r²SCAN run on CsRuOsO6 in Imma, orthorhombic finished: Bader partial charge averaged over Cs sites = 0.92 e, Bader partial charge averaged over Ru sites = 2.12 e, Bader partial charge averaged over Os sites = 2.67 e, Bader partial charge averaged over O sites = -0.95 e
r²SCAN run on HfZrNi in Fddd, orthorhombic finished: L* value = 82, a* = -2, CIELAB b* = 5, chroma C* = 5
r²SCAN run on PdPt7Ge2Bi2 in I4/mmm, tetragonal finished: Ge 4p electron count per atom (filled states) = 2.5, normalized first moment of the occupied Ge 4p projected density of states about EF = -3.85 eV, Bi 6s electron count per atom (filled states) = 1.8, normalized first moment of the occupied Bi 6s projected density of states about EF = -11.10 eV, Bi 6p electron count per atom (filled states) = 3.0, normalized first moment of the occupied Bi 6p projected density of states about EF = -3.59 eV
r2SCAN+U+rVV10 run on CsNpVI6 in P312, trigonal finished: Np magnetic moment = 3.83 μ_B, V magnetic moment = -2.70 μ_B
r²SCAN run on CuAg14Ge in Amm2, orthorhombic finished: Bader partial charge averaged over Cu sites = 0.12 e, Bader partial charge averaged over Ag sites = -0.01 e, Bader partial charge averaged over Ge sites = -0.01 e
r²SCAN run on V3FeRu2 in P4/mmm, tetragonal finished: interband imaginary permittivity ε″ at 0.5 eV = 85, interband imaginary permittivity ε″ at 0.75 eV = 69, interband imaginary permittivity ε″ at 1 eV = 45, interband imaginary permittivity ε″ at 1.25 eV = 31, interband imaginary permittivity ε″ at 1.5 eV = 28, interband imaginary permittivity ε″ at 2 eV = 31
r²SCAN run on V6Ru5Pt in Cmmm finished: electronic density of states N(EF) with SO coupling = 0.98 per eV per atom, cohesive energy including spin-orbit coupling = 5.59 eV/atom
r²SCAN run on Ta12Sn3Sb in Pmmm, orthorhombic finished: Bader partial charge averaged over Ta sites = 0.31 e, Bader partial charge averaged over Sn sites = -0.87 e, Bader partial charge averaged over Sb sites = -1.10 e